[r²SCAN+rVV10] Pb2PtI6 (space group C2/m, no. 12): formation energy = -0.45 eV/atom
[DFT (r2SCAN)] CaCe(AsO4)2 (space group I-4m2, no. 119): formation energy = -2.40 eV/atom
[hybrid DFT (HSE06)] Cs2LiFeF6 (space group P-3m1): formation energy = -2.89 eV/atom
[DFT (PBE)] LaSeI (space group R-3m): formation energy = -1.83 eV/atom
[DFT (r2SCAN)] Ag3AsS4 (space group Pmn2_1, no. 31): formation energy = -0.15 eV/atom
[DFT (PBE)] NaBF4 (space group F-43m): formation energy = -2.78 eV/atom; vs lab value: NaBF4 (Cmcm): formation enthalpy = -1843.5 kJ/mol (298 K)
[optB86b-vdW] LiOH (space group P4_122, no. 91): formation energy = -1.62 eV/atom; vs lab value: LiOH (P4/nmm): formation enthalpy = -487.23 kJ/mol (298 K)
[DFT (r2SCAN)] NaB3C (space group P4/mbm, no. 127): formation energy = -0.17 eV/atom
[r²SCAN+U] CsNiCoF7 (space group P4mm): formation energy = -2.22 eV/atom
[DFT (PBE)] Ti9S10 (space group P-6m2): formation energy = -1.44 eV/atom
[r²SCAN+rVV10] Hg2SO4 (space group P2/c, no. 13): formation energy = -1.08 eV/atom; vs lab value: formation enthalpy = -741.99 kJ/mol, or -1.0986 eV/atom (298 K)
[r²SCAN+rVV10] RbOH·H2O (space group Cmc21): formation energy = -1.33 eV/atom; vs lab value: RbOH(H2O) (phase not stated): formation enthalpy = -177.8 kcal/mol, or -1.285 eV/atom (298 K)
[r²SCAN+rVV10] AgI7Br2 (space group C2, no. 5): formation energy = -0.11 eV/atom
[DFT (PBE)] Ni5ZnB4 (space group C2/m): formation energy = -0.27 eV/atom
[r²SCAN+U] CsMnBr3 (space group Pm-3m): formation energy = -1.61 eV/atom
[DFT (r2SCAN)] CsPb3O6 (space group C2/m, no. 12), no spin: formation energy = -1.05 eV/atom
[r²SCAN+U] Tl2FeO5 (space group C2/c, no. 15): formation energy = -0.96 eV/atom
[DFT (PBEsol)] TiCu2 (space group I4/mmm, no. 139): formation energy = -0.11 eV/atom
[r²SCAN+U+rVV10] ramsdellite MnO2 (space group Pnma, no. 62): formation energy = -1.83 eV/atom; vs lab value: formation enthalpy = -520.1 kJ/mol, or -1.797 eV/atom (orthorhombic, 298 K)
[DFT (r2SCAN)] Na2CaH4 (space group Cmmm): formation energy = -0.33 eV/atom
[DFT (PBE)] CoCu2Be2 (space group I4/mmm, no. 139): formation energy = -0.21 eV/atom
[r²SCAN+U] FeF5 (space group I4/m, no. 87): formation energy = -1.67 eV/atom
[DFT (r2SCAN)] W3Re3Si2N6 (space group P3m1, no. 156): formation energy = -0.62 eV/atom
[DFT (r2SCAN)] PtBe2 (space group P6_222, no. 180): formation energy = -0.64 eV/atom